According to PBEsol, a neutral Xe interstitial in ZrPtAl (P-62c) (36-atom cell, from the pure elements) has an energy of formation of 10.03 eV.
At the vdW-DF3-opt1 level, the (100) surface of Nb2CoSi2 (C2/m) (8.4 Å film) (remark: doubtful: it includes the strain energy of another functional's geometry) shows a surface energy of 2.77 J/m^2.